formula; symmetry; case; method; remark; result
3C-SiC; F-43m; Al on Si's site next to a vacancy of C, 3C polytype, charge 0, spin 1/2, about Cs symmetry, nucleus: Si with 3 C at 1.86 to 1.91 Å, 3.22 Å from the atom with the most spin, mean of 2 alike; PBEsol on HSE06 geometries; another electronic state than HSE06's; spin density integrated over the atom's Voronoi cell 0.031 electrons
reaction AlH3(N(CH3)3)* → AlH3* + N(CH3)3* on Al/Sc-terminated Al3Sc(111) precovered with 2.5 Me-amd per nm²; -; 2.03 nm² cell, Me-amd: N,N'-dimethylacetamidinate; RPBE//rev-vdW-DF2; "the layer rearranges into a higher form than its reference, and a lower one may exist; only an estimate, as no saddle converged"; transition-state energy relative to the gas-phase reactant 0.36 eV